formula & symmetry & case & functional & result \\
\hline
Nb3Cr3C4 & P4mm & at 2.5 GPa & r2SCAN meta-GGA & net moment 0.81 μB/atom \\
Ga2Al2PSb3 & R3m & - & MACE-MPA-0 (machine-learned potential) & elastic constant C44 24.37 GPa \\
monoclinic CdPbSe₂ & Cm & - & HSE06@PBE & computed band gap 1.62 eV \\
ordered W₀.₅Mo₀.₅Se₁.₅Te₀.₅ & - & 2D sheet & DFT (PBE) & lattice constant a 3.373 Å; lattice constant b 5.838 Å; mean distance to the nearest neighbour 2.574 Å; height between the outermost atoms 3.557 Å; shortest distance from Te to its first shell of neighbours 2.716 Å; longest distance from Te to its first shell of neighbours 2.727 Å \\